monoclinic As<sub>2</sub>Se<sub>3</sub> (space group P2<sub>1</sub>/c), two-dimensional (2D) nanosheet, 1 layer | PBE+D3(BJ) | average distance from each atom to its closest neighbor: 2.417 Å | vertical distance between the top and bottom atoms: 2.967 Å | unit-cell edge length a: 4.207 Å | b lattice parameter: 12.07 Å
cubic BiCuCe (space group F-43m) | PBE | net magnetic moment μ: 0.28 μB/atom
Rb2PtC2 (space group P-3m1), (11-20) surface, 5.5 Å film | HSE06@PBE | valence band maximum below the vacuum level: 1.84 eV
trigonal W<sub>3</sub>TaS<sub>7</sub>Se (space group P3m1), neutral sulfur vacancy (site 2 of 7), 36-atom cell | optB88-vdW | density of states within about 0.4 eV of the Fermi energy: 0.200 states/eV per atom
trigonal Hg<sub>2</sub>Mg<sub>2</sub>Se<sub>3</sub>Te (space group P3m1), bismuth atom occupying a tellurium lattice site, 1 in 4 | PBEsol0 (remark: doubtful: the moment doesn't fit the electron count, so bands are partly filled on this k-mesh) | total spin moment per cell: 1.5 μ_B | largest on-site spin moment: 0.309 μ_B
monoclinic NbYSe<sub>4</sub> (space group P2/m), two-dimensional (2D) nanosheet, 1 layer | LDA (remark: doubtful: it includes the strain energy of another functional's geometry) | formation enthalpy: -1.04 eV/atom
rhombohedral NbK<sub>3</sub>Se<sub>4</sub> (space group R3c) | r2SCAN | average volume per atom: 32.6 Å³ per atom
InZr<sub>2</sub>C MAX phase (space group P6<sub>3</sub>/mmc), neutral interstitial zirconium, 32-atom cell, from the pure elements | PET-MAD-S 1.6 (machine-learned potential) | E<sub>f</sub>: 3.38 eV